Computed values

r²SCAN+rVV10 predicts that a surface Ti atom (bonded to 3 N, and to 2 F of the adsorbate; 1.0 Å above the adsorbate-free surface's top heavy atom) beside reacted F2 (split into 2 × F (on Ti)) on TiN(111) slab capped by a complete layer of NH in place of the next N plane (at a coverage of 1.08/nm²) (remark: an idealized termination; other products may be lower) has a length of the shortest titanium–nitrogen bond of 1.91 Å, a max. Ti-N bond distance of 2.09 Å, a d_min(Ti_surf–F_ads) of 1.83 Å and a max. Ti-F bond length (substrate-adsorbate) of 1.85 Å.